Computed values

DFT-HSE06 gives an atomically thin sheet of rhombohedral GeSb₂Se₂Te₂ (R3m) (1 layer) a calculated E_g of 0.31 eV. HSE06@PBE gives a sheet of CdTeMoO6 (P-421m) (2 layers) an E_vac − E_VBM of 8.86 eV. rev-vdW-DF2 predicts that a neutral native oxygen interstitial in trigonal Mg₂H₂O₃ (P3̄m1) (28-atom cell, from the pure elements) has a formation energy E_f of 1.33 eV. HSEsol gives the (112̄0) surface of rhombohedral ordered Mg₀.₂₅Zn₀.₇₅O (R3m) (6.5 Å film) an electron affinity χ of 3.71 eV. DFT-PBE gives the (112̄0) surface of rhombohedral InAl₄P₃As₂ (R3m) (8.0 Å film) a specific surface energy of 0.70 J/m^2. DFT-PBEsol predicts that the (0001) surface of corundum-type In₂O₃ (7.3 Å film) has a specific surface energy of 1.14 J/m^2. DFT (LDA) predicts that Ga substituting for Si (site 1 of 2) in 6R-CaSi2 (R-3m) (1 in 16) has an electronic DOS in a window of about ±0.4 eV centered on the Fermi energy of 0.178 states/eV per atom. PET-OMat-S (machine-learned potential) gives TaNbC2 (P-6m2) a mean atomic volume of 11.7 Å³ per atom. HSE06@PBE predicts that Ga2SeS (P3m1) has a calculated E_g of 1.88 eV. PBE+D3(BJ) gives an atomically thin sheet of Bi₂Te₃ a conduction-band effective mass of 0.09 m_0. DFT-PBE gives the (100) surface of orthorhombic TiNb (Cmmm) (8.2 Å film) an electronic DOS in a window of about ±0.2 eV centered on the Fermi energy of 1.358 states/eV per atom. DFT-PBEsol predicts that a neutral zinc vacancy (site 2 of 2) in 4H-ZnS (under +1.6% of biaxial strain in the (0001) plane, 32-atom cell, Zn-rich) has a formation energy E_f of 4.11 eV.